formula & space group & method & remark & result & observed \\
\hline
UAsTe & P4/nmm & DFT (r2SCAN) & - & single-crystal elastic constant C13 49.16 GPa; single-crystal elastic constant C33 90.17 GPa; single-crystal elastic constant C44 43.90 GPa; largest local spin magnetic moment μ$_{spin}$ 2.500 μ_B; ν$_{H}$ 0.261; longitudinal wave speed c$_{L}$ in a polycrystal 3.627 km s⁻¹ & UAsTe (UGeTe type, I4/mmm): ordered moment 1.6 μB (for U) \\
CdMnSi & P4/nmm & DFT (r2SCAN) & not the ground state & single-crystal elastic constant C13 50.24 GPa; single-crystal elastic constant C33 167.0 GPa; single-crystal elastic constant C44 30.52 GPa; largest local spin magnetic moment μ$_{spin}$ 3.362 μ_B; ν$_{H}$ 0.281; longitudinal wave speed c$_{L}$ in a polycrystal 4.432 km s⁻¹ & - \\
Al3 Ga2 In1 P6 & P3m1 & DFT (r2SCAN) & - & single-crystal elastic constant C13 39.48 GPa; single-crystal elastic constant C33 185.0 GPa; single-crystal elastic constant C44 39.47 GPa; ν$_{H}$ 0.260; hardness (Vickers, empirical estimate) 7.352 GPa; longitudinal wave speed c$_{L}$ in a polycrystal 6.644 km s⁻¹ & - \\
SrLiSb & P63/mmc & DFT (r2SCAN) & - & single-crystal elastic constant C13 19.31 GPa; single-crystal elastic constant C33 52.27 GPa; single-crystal elastic constant C44 30.62 GPa; ν$_{H}$ 0.174; longitudinal wave speed c$_{L}$ in a polycrystal 4.212 km s⁻¹; polycrystalline transverse sound velocity 2.647 km s⁻¹ & - \\
Fr2 H6 Zr1 & P$\bar{3}$m1 & DFT (PBEsol) & - & single-crystal elastic constant C13 9.31 GPa; single-crystal elastic constant C33 15.85 GPa; single-crystal elastic constant C44 10.73 GPa; ν$_{H}$ 0.242; longitudinal wave speed c$_{L}$ in a polycrystal 2.246 km s⁻¹; polycrystalline transverse sound velocity 1.310 km s⁻¹ & - \\
Ag1 As2 Rb5 & R$\bar{3}$m & WC & - & single-crystal elastic constant C13 6.09 GPa; single-crystal elastic constant C33 42.13 GPa; single-crystal elastic constant C44 4.08 GPa; ν$_{H}$ 0.321; longitudinal wave speed c$_{L}$ in a polycrystal 2.666 km s⁻¹; polycrystalline transverse sound velocity 1.369 km s⁻¹ & - \\
B1 Ga1 N2 & R3m & DFT (r2SCAN) & - & single-crystal elastic constant C13 111.8 GPa; single-crystal elastic constant C33 690.3 GPa; single-crystal elastic constant C44 125.9 GPa; ν$_{H}$ 0.292; hardness (Vickers, empirical estimate) 18.34 GPa; longitudinal wave speed c$_{L}$ in a polycrystal 8.898 km s⁻¹ & - \\
Co5 Fe2 Ni1 & I4/mmm & DFT (r2SCAN) & - & single-crystal elastic constant C13 174.6 GPa; single-crystal elastic constant C33 246.8 GPa; single-crystal elastic constant C44 142.9 GPa; largest local spin magnetic moment μ$_{spin}$ 2.956 μ_B; orbital magnetic moment of the most magnetic element 0.051 μ_B; ν$_{H}$ 0.320 & - \\
Co8 Mo1 V1 & P4/m & DFT (r2SCAN) & doubtful & single-crystal elastic constant C13 168.5 GPa; single-crystal elastic constant C33 278.3 GPa; single-crystal elastic constant C44 167.7 GPa; largest local spin magnetic moment μ$_{spin}$ 1.741 μ_B; ν$_{H}$ 0.279; longitudinal wave speed c$_{L}$ in a polycrystal 6.144 km s⁻¹ & - \\
Mo1 N2 Ta1 & P$\bar{6}$m2 & DFT (r2SCAN) & - & single-crystal elastic constant C13 217.8 GPa; single-crystal elastic constant C33 749.2 GPa; single-crystal elastic constant C44 156.6 GPa; ν$_{H}$ 0.267; longitudinal wave speed c$_{L}$ in a polycrystal 7.165 km s⁻¹; polycrystalline transverse sound velocity 4.040 km s⁻¹ & - \\
Cs2 H5 In1 & P4/mmm & vdW-DF3-opt1 & - & single-crystal elastic constant C13 11.35 GPa; single-crystal elastic constant C33 50.34 GPa; single-crystal elastic constant C44 17.53 GPa; ν$_{H}$ 0.212; longitudinal wave speed c$_{L}$ in a polycrystal 3.011 km s⁻¹; polycrystalline transverse sound velocity 1.821 km s⁻¹ & - \\
Hf1 O6 Si1 Zn2 & R3 & HISS & - & single-crystal elastic constant C13 152.5 GPa; single-crystal elastic constant C33 299.9 GPa; single-crystal elastic constant C44 120.6 GPa; ν$_{H}$ 0.286; longitudinal wave speed c$_{L}$ in a polycrystal 7.381 km s⁻¹; polycrystalline transverse sound velocity 4.038 km s⁻¹ & - \\